[r2SCAN+U] TiVO3 [C2/m]: theoretical E_g^dir = 0.93 eV
[r2SCAN] LiHoMgWN4 [Pc] (remark: 4f moments left out): magnetization M = 0.00 μB per atom
[r2SCAN+rVV10] GeCl3 [R-3c]: net transport spin polarization along the majority-spin direction = 0.00 %, √⟨v_F²⟩ = 3.29 10⁵ m/s, ħω_p (minimum over directions) = 2.22 eV, ρ × λ = 32.3 10⁻¹⁶ Ω m², ρ_0λ along the optimal transport axis = 26.8 10⁻¹⁶ Ω m², worst-axis ρλ product = 35.9 10⁻¹⁶ Ω m²
[TASK] scandium bromide [R-3]: theoretical difference between the minimum direct gap and the fundamental gap with the TASK functional = 0.16 eV